First-principles data

SrNi2As2 [I4/mmm]
functional: DFT (r2SCAN)
400–700 nm absorption cross section per volume of a sphere in water in the small-particle limit: 29 μm²/μm³
700–1350 nm absorption cross section per volume of a sphere in water in the small-particle limit: 8.7 μm²/μm³